Computed values

- Na5H4F (No. 166), neutral Na self-interstitial, calculated in a cell of 30 atoms: PBEsol+D3(BJ) (remark: doubtful) cell spin magnetic moment 0.125 μ_B, highest spin moment of any atom 0.009 μ_B